DFT results

We ran r²SCAN+rVV10 with HSE06 band edges on cubic magnesium silicide (111) deposited on hexagonal magnesium telluride (10-10) and found that its barrier height for holes going from the film to the substrate is 1.63 eV and its barrier height for electrons going from the substrate to the film is -0.941 eV.
We ran r²SCAN+rVV10 with HSE06 band edges on R-3m SrCN2(11-20) on I-42d CuGaSe2(101), fit 2 and found that its barrier height for holes going from the film to the substrate is -1.51 eV and its barrier height for electrons going from the substrate to the film is 1.53 eV.
When hexagonal boron nitride (0001) deposited on orthorhombic ScAlN2 (010) [wurtzite (10-10)] is calculated with r²SCAN+rVV10 with HSE06 band edges, the barrier height for holes going from the film to the substrate is -1.86 eV and the barrier height for electrons going from the substrate to the film is -0.558 eV.
When α-CaF2 (110) deposited on orthorhombic perovskite gadolinium orthogallate (001) is calculated with r²SCAN+rVV10 with HSE06 band edges (remark: 4f levels left out), the barrier height for holes going from the film to the substrate is -2.86 eV and the barrier height for electrons going from the substrate to the film is 0.813 eV.
When cubic calcium sulfide (100) deposited on cubic barium oxide (100) is calculated with r²SCAN+rVV10 with HSE06 band edges, the barrier height for holes going from the film to the substrate is 1.05 eV and the barrier height for electrons going from the substrate to the film is 1.22 eV.
When cubic Ca3SnO (110) deposited on hexagonal cadmium selenide (11-20) is calculated with r²SCAN+rVV10 with HSE06 band edges, the barrier height for holes going from the film to the substrate is 2.03 eV and the barrier height for electrons going from the substrate to the film is 0.809 eV.
We ran r²SCAN+rVV10 with HSE06 band edges on monoclinic lutetium niobate (010) deposited on orthorhombic lanthanum borate (101) and found that its barrier height for holes going from the film to the substrate is 0.284 eV and its barrier height for electrons going from the substrate to the film is -1.25 eV.
When B3 aluminum antimonide (110) deposited on cubic cesium hydride (100) is calculated with r²SCAN+rVV10 with HSE06 band edges, the barrier height for holes going from the film to the substrate is -0.560 eV and the barrier height for electrons going from the substrate to the film is -2.23 eV.
We ran r²SCAN+rVV10 with HSE06 band edges on cubic indium antimonide (110) deposited on tetragonal AlInAs2 (112) [zincblende (110)] and found that its barrier height for holes going from the film to the substrate is 0.420 eV.
We ran r²SCAN+rVV10 with HSE06 band edges on rhombohedral KLaO2 (10-14) deposited on tetragonal copper indium sulfide (110) and found that its barrier height for holes going from the film to the substrate is -0.720 eV and its barrier height for electrons going from the substrate to the film is 3.22 eV.
We ran r²SCAN+rVV10 with HSE06 band edges on cubic silver chloride (100) deposited on cubic gallium arsenide (110) and found that its barrier height for holes going from the film to the substrate is -1.99 eV and its barrier height for electrons going from the substrate to the film is -0.939 eV.
When rhombohedral strontium nitride iodide (10-14) deposited on tetragonal copper indium diselenide (110), lattice match 2 is calculated with r²SCAN+rVV10 with HSE06 band edges, the barrier height for holes going from the film to the substrate is -0.597 eV and the barrier height for electrons going from the substrate to the film is 1.46 eV.